Calculated properties

According to binary-encounter-Bethe (BEB) theory on Hartree-Fock orbitals with an ωB97M-V threshold, gaseous CrCp(NH2) (name: amido(cyclopentadienyl)chromium) (remark: not checked against measurements) has a total electron-impact ionization cross section at 8 eV of 0.124 Å², a total electron-impact ionization cross section at 10 eV of 0.639 Å², a total electron-impact ionization cross section at 12 eV of 1.66 Å², a total electron-impact ionization cross section at 15 eV of 3.20 Å², a total electron-impact ionization cross section at 20 eV of 6.52 Å² and a total electron-impact ionization cross section at 30 eV of 11.5 Å².
According to binary-encounter-Bethe (BEB) theory on Hartree-Fock orbitals with an ωB97M-V threshold, gaseous Pt(MeCp) (name: (methylcyclopentadienyl)platinum) (remark: not checked against measurements) has a total electron-impact ionization cross section at 8 eV of 0.319 Å², a total electron-impact ionization cross section at 10 eV of 1.17 Å² and a total electron-impact ionization cross section at 12 eV of 2.62 Å².
At the binary-encounter-Bethe (BEB) theory on G0W0 levels//ωB97X-D3(BJ) level, gaseous Cr(CO)5(NH3) (name: amminepentacarbonylchromium) (remark: not checked against measurements) shows a total electron-impact ionization cross section at 8 eV of 0.200 Å², a total electron-impact ionization cross section at 10 eV of 0.930 Å², a total electron-impact ionization cross section at 12 eV of 1.60 Å², a total electron-impact ionization cross section at 15 eV of 2.78 Å², a total electron-impact ionization cross section at 20 eV of 6.89 Å² and a total electron-impact ionization cross section at 30 eV of 14.0 Å².
According to binary-encounter-Bethe (BEB) theory on G0W0 levels//ωB97X-D3(BJ), gaseous Sr(O2CH) (name: (formato)strontium) (remark: not checked against measurements) has a total electron-impact ionization cross section at 8 eV of 1.80 Å², a total electron-impact ionization cross section at 10 eV of 2.77 Å², a total electron-impact ionization cross section at 12 eV of 3.56 Å², a total electron-impact ionization cross section at 15 eV of 4.72 Å², a total electron-impact ionization cross section at 20 eV of 6.36 Å² and a total electron-impact ionization cross section at 30 eV of 8.31 Å².
According to binary-encounter-Bethe (BEB) theory on G0W0 levels//ωB97X-D3(BJ), gaseous Ti(C5Me5)(OMe)2 (name: dimethoxo(pentamethylcyclopentadienyl)titanium) (remark: not checked against measurements) has a total electron-impact ionization cross section at 8 eV of 0.163 Å², a total electron-impact ionization cross section at 10 eV of 1.15 Å², a total electron-impact ionization cross section at 12 eV of 2.84 Å², a total electron-impact ionization cross section at 15 eV of 6.69 Å², a total electron-impact ionization cross section at 20 eV of 15.7 Å² and a total electron-impact ionization cross section at 30 eV of 28.6 Å².